DFT results

Pb$_2$PaCl$_8$ (lead protactinium chloride) [C2/m, no. 12]
functional: r2SCAN+rVV10
spacing between the uppermost valence band and the next one of like spin: 2.53 eV
energy distance to the opposite-spin VBM: 2.54 eV

Rb4AgAuSb2 [C2/m]
functional: r2SCAN+rVV10
EFG tensor eigenvalue V$_{zz}$ for Rb: -2.06 ×10²¹ V/m²
(V$_{xx}$ − V$_{yy}$)/V$_{zz}$ at the Rb site: 0.24
magnitude of e²qQ/h at the Rb site: 6.65 MHz
highest ν$_{NQR}$(Rb): 3.36 MHz
EFG tensor eigenvalue V$_{zz}$ for Ag: -20.4 ×10²¹ V/m²
(V$_{xx}$ − V$_{yy}$)/V$_{zz}$ at the Ag site: 0.06

CaGe$_2$MgS$_6$ [C2/c, no. 15]
functional: HSE
calculated minimum direct band gap: 2.43 eV
calculated band gap in the presence of spin-orbit coupling: 2.35 eV

La-Ni-Al compound LaNiAl [Pnma, no. 62]
functional: r²SCAN
Re(ε) at 633 nm: -0.75
dielectric loss factor ε″ at 633 nm wavelength: 21